Calculated properties

According to r2SCAN, BaAu (Fm-3m) has a net spin moment of 0.00 Bohr magnetons per atom.